DFT results

Ca3TlH4 [P4/mmm]
functional: r2SCAN
formation energy: -0.60 eV atom⁻¹

CaGeSe2 [R-3m]
functional: r2SCAN
formation energy: -1.16 eV atom⁻¹

Ba4Pd3Si5 [R3]
functional: r2SCAN
formation energy: -0.70 eV atom⁻¹

AuScTe [R-3m]
functional: r2SCAN
formation energy: -0.88 eV atom⁻¹

AcScSe2S [Cmcm]
functional: r2SCAN
formation energy: -2.28 eV atom⁻¹

Pb3WO6 [R3]
functional: r2SCAN
formation energy: -1.69 eV atom⁻¹

SrLa2Sn [P4/mmm]
functional: r2SCAN
formation energy: -0.43 eV atom⁻¹

CaRuSi [P4/nmm]
functional: r2SCAN+rVV10
formation energy: -0.70 eV atom⁻¹

CaY2CBr4 [P-3m1]
functional: r2SCAN
formation energy: -1.79 eV atom⁻¹

NaWO3(OH)·H2O [P21]
functional: r2SCAN+rVV10
formation energy: -1.75 eV atom⁻¹

Dy2Pt4Ga3 [R-3m]
functional: r2SCAN
formation energy: -1.04 eV atom⁻¹

BaCuP [P-6m2]
functional: r2SCAN+rVV10
formation energy: -0.90 eV atom⁻¹

PtGaAl [F-43m]
functional: r2SCAN
formation energy: -0.81 eV atom⁻¹

BaCaAs2O7 [P-1]
functional: r2SCAN
formation energy: -2.29 eV atom⁻¹

KLiAs2 [C2221]
functional: r2SCAN+rVV10
formation energy: -0.59 eV atom⁻¹

Na2CoScO4 [P2/m]
functional: r2SCAN+rVV10
formation energy: -2.33 eV atom⁻¹

NaLa2O2(PO4) [C2]
functional: r2SCAN+rVV10
formation energy: -3.15 eV atom⁻¹

HfFe4P12 [Im-3]
functional: r2SCAN
formation energy: -0.43 eV atom⁻¹

In(NH3)2HF2 [C2/m]
functional: HSE06+D3
formation energy: -0.87 eV atom⁻¹

Sr3BP3 [P63/m]
functional: r2SCAN
formation energy: -0.96 eV atom⁻¹

K2I3Br [C2/m]
functional: r2SCAN+rVV10
formation energy: -1.17 eV atom⁻¹

PdSb6 [R-3]
functional: r2SCAN
formation energy: -0.06 eV atom⁻¹

CuAl2-type iron distannide
functional: r2SCAN
formation energy: 0.12 eV atom⁻¹

W2BeB [Amm2]
functional: r2SCAN
formation energy: -0.38 eV atom⁻¹

Ba3SiO [P63/mmc]
functional: HSE06
formation energy: -1.21 eV atom⁻¹

rubidium fluoroborate [I41/amd]
functional: r2SCAN+rVV10
formation energy: -3.28 eV atom⁻¹
measured: RbBF4 (Pnma): formation enthalpy = -1880 kJ/mol, or -3.247 eV/atom

Li4BaCu3 [P-62m]
functional: r2SCAN
formation energy: 0.13 eV atom⁻¹

Y2GeTe7 [Cmmm]
functional: r2SCAN+D4
formation energy: -0.82 eV atom⁻¹

BaMg2Ge2 [P4/nmm]
functional: r2SCAN
formation energy: -0.52 eV atom⁻¹

Nb2BN [Cmcm]
functional: r2SCAN+rVV10
formation energy: -1.11 eV atom⁻¹

KCo2Se2Br2 [Immm]
functional: r2SCAN+rVV10
formation energy: -0.73 eV atom⁻¹

YbMgGa4 [P-6m2]
functional: r2SCAN
formation energy: -0.45 eV atom⁻¹